Simulation summary

## clean Si-Co-Si trilayer-terminated CoSi2(111), surface Si atom (bonded to 3 Co and 2 Si, and to C and W of the adsorbate; 0.1 Å below the adsorbate-free surface's top heavy atom) beside intact adsorbed W(CO)6, 0.91 nm⁻² coverage
r2SCAN+rVV10 results
remark: partly dissociated, with a bond stretched by over 18%; at best metastable, as a reacted form is lower
shortest Si-Co bond distance: 2.22 angstrom
longest Si–Co bond: 2.26 angstrom
smallest bonded Si–Si distance: 2.52 angstrom
longest Si–Si bond length: 2.62 angstrom
Si(surface)-C(adsorbate) bond distance: 2.17 angstrom
Si(surface)-W(adsorbate) bond distance: 2.60 angstrom